Simulation summary

tetragonal (P42/nmc) ZrO2 with Ce on 12.5% of the cation sites, clamped to the polar phase's (001) plane at -2% biaxial strain, in its own lowest orientation, one quasi-random Zr28Ce4O64 cell
functional: DFT-LDA
remark: not checked against measurements
shortest pseudocubic lattice parameter: 4.967 angstrom
median of the three pseudocubic lattice parameters: 5.138 angstrom
length of the longest pseudocubic cell edge: 5.151 angstrom

tetragonal (P42/nmc) phase of Hf$_{0.5}$Zr$_{0.5}$O$_{2}$ doped with Mg on 6.25% of cation sites, with 3.12% of the O sites vacant for charge compensation, zero stress, one Hf$_{15}$Zr$_{15}$Mg$_{2}$O$_{62}$ special quasirandom structure (SQS)
functional: r²SCAN+rVV10
remark: not checked against measurements
shortest pseudocubic lattice parameter: 5.065 angstrom
median of the three pseudocubic lattice parameters: 5.070 angstrom
length of the longest pseudocubic cell edge: 5.148 angstrom

tetragonal (P42/nmc) Hf0.5Zr0.5O2 with Ga on 6.25% of the cation sites and compensating vacancies on 1.56% of the O sites, stress-free, one quasi-random Hf15Zr15Ga2O63 cell
functional: r²SCAN
remark: not checked against measurements; the tetragonal cell has distorted in this method
shortest pseudocubic lattice parameter: 5.067 angstrom
median of the three pseudocubic lattice parameters: 5.078 angstrom
length of the longest pseudocubic cell edge: 5.206 angstrom

monoclinic (P21/c) ZrO2 with Ag on 6.25% of the cation sites and compensating vacancies on 4.69% of the O sites, stress-free, one quasi-random Zr30Ag2O61 cell
functional: r²SCAN
remark: not checked against measurements
shortest pseudocubic lattice parameter: 5.161 angstrom
median of the three pseudocubic lattice parameters: 5.220 angstrom
length of the longest pseudocubic cell edge: 5.346 angstrom

polar orthorhombic (Pca21) ZrO2 with Mg on 3.12% of the cation sites and compensating vacancies on 1.56% of the O sites, clamped to the polar phase's (111) plane at -3% biaxial strain, in its own lowest orientation, one quasi-random Zr31MgO63 cell
functional: GGA-PBEsol
remark: not checked against measurements
shortest pseudocubic lattice parameter: 5.018 angstrom
median of the three pseudocubic lattice parameters: 5.029 angstrom
length of the longest pseudocubic cell edge: 5.182 angstrom

antipolar orthorhombic (Pbca) HfO2 with Ti on 6.25% of the cation sites, clamped to the polar phase's (001) plane at +3% biaxial strain, in its own lowest orientation, one quasi-random Hf30Ti2O64 cell
functional: r²SCAN+rVV10
remark: not checked against measurements
shortest pseudocubic lattice parameter: 4.857 angstrom
median of the three pseudocubic lattice parameters: 5.148 angstrom
length of the longest pseudocubic cell edge: 5.379 angstrom

Al/Nb co-doped tetragonal HfO$_{2}$ (P42/nmc) with 3.12% Al and 3.12% Nb on the cation sites, zero stress, one Hf$_{30}$AlNbO$_{64}$ special quasirandom structure (SQS)
functional: r²SCAN+rVV10
remark: not checked against measurements
shortest pseudocubic lattice parameter: 5.040 angstrom
median of the three pseudocubic lattice parameters: 5.050 angstrom
length of the longest pseudocubic cell edge: 5.196 angstrom

o-HfO$_{2}$ (Pca2₁, polar), lattice-matched to the polar phase's (111) plane under -3% biaxial strain, in its own preferred orientation by energy
functional: r²SCAN
remark: not checked against measurements
shortest pseudocubic lattice parameter: 4.986 angstrom
median of the three pseudocubic lattice parameters: 5.005 angstrom
length of the longest pseudocubic cell edge: 5.175 angstrom

monoclinic (P21/c) HfO$_{2}$ where Gd and Sc occupy 3.12% and 3.12% of the cation sites and compensating vacancies occupy 1.56% of the O sites, zero stress, one Hf$_{30}$GdScO$_{63}$ special quasirandom structure (SQS)
functional: GGA-PBEsol
remark: not checked against measurements
shortest pseudocubic lattice parameter: 5.114 angstrom
median of the three pseudocubic lattice parameters: 5.187 angstrom
length of the longest pseudocubic cell edge: 5.273 angstrom

Sn-doped monoclinic Hf$_{0.5}$Zr$_{0.5}$O$_{2}$ (P21/c) with 18.8% of cation sites substituted, zero stress, one Hf$_{13}$Zr$_{13}$Sn$_{6}$O$_{64}$ special quasirandom structure (SQS)
functional: r²SCAN+rVV10
remark: not checked against measurements
shortest pseudocubic lattice parameter: 5.123 angstrom
median of the three pseudocubic lattice parameters: 5.149 angstrom
length of the longest pseudocubic cell edge: 5.340 angstrom

antipolar Pbca phase of HfO$_{2}$ with Mg substituted on 3.12% of the cation sites and 1.56% of the O sites vacant for charge compensation, lattice-matched to the polar phase's (001) plane under -1% biaxial strain, own minimum-energy orientation, cation disorder from a single Hf$_{31}$MgO$_{63}$ SQS
functional: DFT-LDA
remark: not checked against measurements
shortest pseudocubic lattice parameter: 4.925 angstrom
median of the three pseudocubic lattice parameters: 5.037 angstrom
length of the longest pseudocubic cell edge: 5.122 angstrom

O-deficient, Ca-doped monoclinic HfO$_{2}$ (P21/c), 3.12% of cation sites holding Ca and 1.56% of O sites empty for charge neutrality, zero stress, one Hf$_{31}$CaO$_{63}$ special quasirandom structure (SQS)
functional: r²SCAN+rVV10
remark: not checked against measurements
shortest pseudocubic lattice parameter: 5.103 angstrom
median of the three pseudocubic lattice parameters: 5.186 angstrom
length of the longest pseudocubic cell edge: 5.275 angstrom